Simulation summary

Compound & System & Method & Remark & one third of the trace of the optical dielectric tensor \\
\hline
tetragonal ZrO$_{2}$ in P42/nmc with Ce on 6.25% of cation sites, dopants filling adjacent cation planes in sequence, normal to b of the polar phase & stress-free, Zr30Ce2O64 cell & GGA-PBEsol & not checked against measurements & 5.74 \\
polar orthorhombic (Pca21) HfO2 with Bi on 12.5% of the cation sites and compensating vacancies on 3.12% of the O sites & stress-free, one quasi-random Hf28Bi4O62 cell & GGA-PBEsol & not checked against measurements & 5.36 \\